formula, system, functional, remark, result
C on N's site with added H near the interface of SiO2 on the polar faces of GaN, "d = 3.9 Å into GaN, interface 1: Ga-polar GaN(0001)/SiO2", TASK, one site in one model; one charge is only metastable; the same calculation in HSE06 missed its lab check, transition level above valence band of GaN (+1/0) -0.33 eV
threefold-coordinated N with a dangling bond (bonded to two Si and one Ga) near Si3N4/GaN interfaces on polar GaN faces, "1.3 Å deep in a-Si3N4 on Ga-face GaN (0001), interface 1", HSE06 hybrid DFT, one site in one model; the carrier is trapped on other atoms nearby; this method missed its lab check, transition level above valence band of GaN (0/-1) 1.05 eV; transition level below conduction band of GaN (0/-1) 2.16 eV; transition level above valence band of amorphous Si3N4 (0/-1) 0.56 eV; transition level below conduction band of amorphous Si3N4 (0/-1) 3.88 eV